Simulation summary

Crystal  System  Functional  Remark  ¹¹⁵In quadrupolar coupling constant C_Q [MHz]
amorphous-phase InGaZnO₄  In atom (bonded to 5 O at 2.09 to 2.24 Å), quenched structure 7, no defects  r2SCAN with semicore states  such values missed their lab check, which had only other elements; a learned potential made the glass  -173